Calculated properties

CuUN2 [R-3m]
functional: r2SCAN meta-GGA
largest atomic magnetic moment: 0.96 Bohr magnetons
magnetic polarization J: 0.00 T
lowest energy among non-FM spin configurations, referenced to FM: -11 meV per magnetic atom